{"compound": "W3Ta", "space_group": "Pmm2", "method": "EAM (force field)", "bulk modulus [GPa]": 261}
{"compound": "BaCdTe2", "space_group": "I-4m2", "method": "DFT (PBEsol)", "bulk modulus [GPa]": 38}